Within r²SCAN on r²SCAN+rVV10 geometries, a C atom (in C11H24N3Zr; bonded to H, 2 C and Zr; one of 5 alike) of reacted ZrCp(NMe2)3 (turned into C11H24N3Zr (with H from the slab, on O)) on α-cristobalite SiO₂(101) surface with 4.9 single silanol groups per nm² (0.61 nm⁻² coverage) (remark: other products may be lower) is found to have a ground-state partial charge on C from Bader analysis of -0.22 e, a Bader charge on C in the core-hole state, including the charge of the hole of -1.27 e, a Bader electron gain ΔN of the adsorbate in response to core ionization (overestimates the transferred charge) of 0.09 and an initial-state C 1s CLS range over like atoms (max − min) of 0.05 eV.